DFT results

Crystal & Symmetry & System & Theory & Remark & Result & experiment \\
\hline
SrCa2F6 & P-31m & - & vdW-DF3-opt2 & - & computed smallest valence-to-conduction band gap at the same k-point 6.536 eV & - \\
orthorhombic Zr4Ag4AlGa3 & Imm2 & - & SevenNet-l3i5 (machine-learned potential) & - & ΔHf -0.35 eV/atom & - \\
hexagonal BiSeBr & P6_3mc & +2.25% (0001) biaxial strain, out-of-plane dimension fixed & HSE06+D3 & - & computed energy band gap 1.92 eV & unstrained BiSeBr (Pnma): optical gap = 1.5 eV (light polarised E parallel to c) \\
tetragonal MgCdZn2O4 & I-4m2 & +3% (001) biaxial strain, out-of-plane dimension fixed & r2SCAN & - & avg. NN distance rNN 2.125 angstrom; shortest bond length from Cd to its first coordination sphere 2.285 angstrom; longest Cd–neighbour distance in the first coordination sphere 2.316 angstrom & - \\
tetragonal PrIrSi & P4/nmm & - & PET-OMat-S (machine-learned potential) & - & C44 53.65 GPa; Hill-averaged Poisson ratio 0.158; longitudinal sound velocity vl (polycrystalline) 4.017 km s⁻¹; transverse wave speed cT in a polycrystalline solid 2.559 km s⁻¹; Debye characteristic temperature from elastic data 303.3 K & - \\
hexagonal Ba4Cu3Au & P-6m2 & - & HSE06 & - & DOS near EF (about ±0.4 eV) 0.618 states/eV per atom; Hill shear modulus 7.94 GPa; Hill Young's modulus EH 20.65 GPa; highest Γ-point phonon frequency of the simulation cell 134.8 cm^-1; mixing energy relative to BaCu and BaAu in the P63/mmc structure -20.30 meV per atom; Hill-averaged Poisson ratio 0.301 & - \\
tetragonal Ta2Ni & I4/mmm & - & HSE06 & without LO-TO splitting & highest Γ-point phonon frequency 201 cm^-1 & - \\
orthorhombic RuNiCu2Al4 & Pmmm & - & r2SCAN & - & ρ(300 K) 11.4 μΩ-cm & - \\
tetragonal Zn4SnSb & P4/mmm & - & LDA & doubtful & DOS near EF (about ±0.2 eV) 0.273 states/eV per atom & - \\
tetragonal SnSi9 & I-4 & cell parameters taken from GeSi9 & HSE06 & - & computed smallest valence-to-conduction band gap at the same k-point 1.757 eV & - \\
tetragonal NiPdIn4 & P4/mmm & - & HSE06 & doubtful & DOS near EF (about ±0.4 eV) 0.308 states/eV per atom & - \\
BaPd3Ga2 & P6/mmm & - & PBEsol & - & cell volume per atom 18.7 Å^3/atom & - \\